First-principles data

DFT-PBEsol run on hexagonal AlB2 (P6/mmm, #191), (10-11) face, 10.2 Å slab finished: E_surf = 1.77 J/m2
MS1 run on rhombohedral BaGePd2 (R-3m, #166), (11-20) face, 13.1 Å slab finished: electronic DOS in a window of about ±0.2 eV centered on the Fermi energy = 0.538 states/eV per atom